Calculated properties

1. Ca2InN (space group Cmcm): derived from r2SCAN and from Eliashberg theory (on PBEsol's linear response) thermodynamic critical field at 0 K 14 mT
2. β-LiPb (space group Pm-3m): derived from r2SCAN and from Eliashberg theory (on PBEsol's linear response) thermodynamic critical field at 0 K 21 mT
3. SrPtSb-type BaPtAs: derived from r2SCAN and from Eliashberg theory (on PBEsol's linear response) thermodynamic critical field at 0 K 57 mT
4. LuBe5 (space group P6/mmm): derived from r2SCAN and from Eliashberg theory (on PBEsol's linear response) thermodynamic critical field at 0 K 2 mT
5. Zr3In (space group Pm-3m): derived from r2SCAN and from Eliashberg theory (on PBEsol's linear response) thermodynamic critical field at 0 K 2 mT
6. Li3Pb (space group Fm-3m): derived from r2SCAN and from Eliashberg theory (on PBEsol's linear response) thermodynamic critical field at 0 K 4 mT
7. h-ZrRuAs: derived from r2SCAN and from Eliashberg theory (on PBEsol's linear response) thermodynamic critical field at 0 K 278 mT
8. LiPbSn2 (space group P4/mmm): derived from r2SCAN and from Eliashberg theory (on PBEsol's linear response) thermodynamic critical field at 0 K 25 mT
9. HfPtZn (space group Cmcm): derived from r2SCAN and from Eliashberg theory (on PBEsol's linear response) thermodynamic critical field at 0 K 15 mT
10. LiScRuSn (space group F-43m): derived from PBE and from Eliashberg theory (on PBEsol's linear response) thermodynamic critical field at 0 K 14 mT